Computed values

Ga2SeS [P63mc] by PBE+D3(BJ) → lattice parameter along the a axis 3.679 Å, cell parameter along the c axis 15.68 Å, density ρ 4.525 g cm⁻³, mean NN distance 2.408 Å, min. Se–1NN distance 2.449 Å, maximum distance from Se to its first-shell neighbors 2.449 Å
Co8MoNb2Ta [R3m, #160], -1% biaxial strain in the (0001) plane by DFT (PBEsol) → lattice parameter along the a axis 4.629 Å, cell parameter along the c axis 23.08 Å, density ρ 10.86 g cm⁻³, mean NN distance 2.422 Å, min. Nb–1NN distance 2.638 Å, maximum distance from Nb to its first-shell neighbors 2.950 Å
Nb3Ti2HfN6 [C2/m, #12], -1% uniaxial strain along [001] by DFT (PBEsol) → lattice parameter along the a axis 13.41 Å, unit-cell parameter b 3.080 Å, cell parameter along the c axis 6.116 Å, density ρ 8.603 g cm⁻³, mean NN distance 2.131 Å, min. Nb–1NN distance 2.146 Å
HfZrC2O8 [I-4m2], at 1.5 GPa by DFT (PBEsol) → lattice parameter along the a axis 6.367 Å, cell parameter along the c axis 5.433 Å, density ρ 6.359 g cm⁻³, mean NN distance 1.520 Å, min. O–1NN distance 1.396 Å, maximum distance from O to its first-shell neighbors 1.396 Å